Simulation summary

A surface Hf atom (bonded to 6 O and H; 1.1 Å below the adsorbate-free surface's top heavy atom) beside intact adsorbed B2H6 on bare monoclinic HfO2(-111) (coverage 0.76 per nm²) was studied in r²SCAN ΔSCF on r²SCAN+rVV10 geometries (remark: its lab check passed, but had no case like this; its calibration, in a metal, may not carry over; at best metastable, as a reacted form is lower; less sure for a transition metal in a compound), where its core-level Hf 4f7/2 binding energy (from the vacuum level of the adsorbate-free surface, calibrated to one measured line) equals 21.79 eV.